Simulation summary

Formula & Space group & Method & Axial strain ε$_{a}$ (%) at a volume strain of 1% & Relative change in cell parameter c (%) for a relative volume change of 1% \\
\hline
bismuth indium sulfide BiIn$_{2}$S$_{4}$ & P4/nnc, tetragonal & r2SCAN+rVV10 & 0.42 & 0.17 \\